HSE06 predicts that neutral S on the Rh site in RhBiS2 [R-3m] (28-atom cell, chemical potentials of the pure elements) (remark: doubtful: it includes the strain energy of another functional's geometry) has an energy of formation of 4.23 eV.

HSE06 gives a neutral Ba vacancy in Ba2CuGa3Al4 [P-4m2] (30-atom cell, chemical potentials of the pure elements) (remark: doubtful: it includes the strain energy of another functional's geometry) an energy of formation of 3.40 eV.

PBEsol gives a neutral Ba vacancy (9-fold site) in Ba3LaFe2O9 [P-3m1] (30-atom cell, chemical potentials of the pure elements) an energy of formation of 7.18 eV.

vdW-DF3-opt1 predicts that neutral interstitial Cu in paraelectric SbSI [Pnma] (24-atom cell, chemical potentials of the pure elements) (remark: doubtful: it includes the strain energy of another functional's geometry) has an energy of formation of 1.04 eV.

r2SCAN+SOC predicts that neutral Mo on the W site (site 2 of 2) in TiW2MoAl12 [Pmm2] (32-atom cell, chemical potentials of the pure elements) (remark: doubtful: it includes the strain energy of another functional's geometry) has an energy of formation of -0.76 eV.

HSE06 gives neutral interstitial N in La2Ag3Cu2 [C2/m] (28-atom cell, chemical potentials of the pure elements) (remark: doubtful: it includes the strain energy of another functional's geometry) an energy of formation of -0.98 eV.

TM predicts that a neutral Hg vacancy (site 1 of 5) in CdHg5Te6 [P3m1] (36-atom cell, chemical potentials of the pure elements) (remark: doubtful: it includes the strain energy of another functional's geometry) has an energy of formation of 1.41 eV.

SevenNet-0 (machine-learned potential) gives a neutral Hg vacancy (site 3 of 3) in pinchite (Hg5O4Cl2) (44-atom cell, chemical potentials of the pure elements) an energy of formation of 1.87 eV.

PBEsol predicts that a neutral Pd vacancy in BaPd2Al9 [P6/mmm] (24-atom cell, from the pure elements) has an energy of formation of 1.99 eV.

r2SCAN predicts that a neutral Eu vacancy in EuI2 [Pbca] (supercell size: 24 atoms, chemical potential limit: I-rich) has an energy of formation of -1.52 eV.

optB88-vdW gives a neutral Y vacancy in YGaGe [P3m1] (24-atom cell, from the pure elements) (remark: doubtful: it includes the strain energy of another functional's geometry) an energy of formation of 2.74 eV.

r2SCAN gives a neutral Co vacancy (site 3 of 13) in Co13Pd [Cm] (supercell size: 42 atoms, chemical potential limit: Pd-rich) an energy of formation of 1.85 eV.

PET-OMat-S (machine-learned potential) predicts that a neutral I vacancy in a sheet of AcTlI (24-atom cell, chemical potentials of the pure elements) has an energy of formation of 3.11 eV.

PET-OMat-S (machine-learned potential) predicts that a neutral C vacancy in V3C [Pmmn] (supercell size: 32 atoms, chemical potential limit: C-rich) has an energy of formation of 1.90 eV.

MS-PBEl predicts that a neutral Se self-interstitial in Cr2GaSe4 [Fd-3m] (28-atom cell, chemical potentials of the pure elements) (remark: doubtful: it includes the strain energy of another functional's geometry) has an energy of formation of 2.70 eV.

r2SCAN predicts that neutral Te on the As site in Sr4As2Te [I41/amd] (28-atom cell, chemical potentials of the pure elements) has an energy of formation of -0.13 eV.

SOGGA predicts that a neutral Se vacancy (site 7 of 7) in Ga4Al4TeSe7 [P3m1] (48-atom cell, from the pure elements) (remark: doubtful: it includes the strain energy of another functional's geometry) has an energy of formation of 2.97 eV.

PBEsol predicts that neutral Li on the I site in Li2NiO6I [R3] (40-atom cell, chemical potentials of the pure elements) has an energy of formation of 2.37 eV.

HSE06 gives a neutral Ti-on-Mn antisite in AgMnTiS4 [Imma] (28-atom cell, from the pure elements) (remark: doubtful: it includes the strain energy of another functional's geometry) an energy of formation of -2.42 eV.

PBEsol predicts that a neutral Sr vacancy in SrTa3O6 [R3m] (50-atom cell, chemical potentials of the pure elements) has an energy of formation of -1.92 eV.

OFR2 gives a neutral Sn vacancy (next to 4 Si) in Sn2Si9C [P3m1] (36-atom cell, chemical potentials of the pure elements) (remark: doubtful: it includes the strain energy of another functional's geometry) an energy of formation of 1.31 eV.

vdW-DF2 predicts that a neutral Zn vacancy (8-fold site) in Pd4Zn2SnGe [P4/mmm] (32-atom cell, chemical potentials of the pure elements) (remark: doubtful: it includes the strain energy of another functional's geometry) has an energy of formation of -0.45 eV.

r2SCAN gives neutral interstitial H in LaGa6Al [P4/mmm] (32-atom cell, chemical potentials of the pure elements) an energy of formation of 0.90 eV.

r2SCAN gives neutral Zr on the Hf site (next to 6 N) in Hf2Zr3C2N3 [Cm] (30-atom cell, chemical potentials of the pure elements) an energy of formation of -0.10 eV.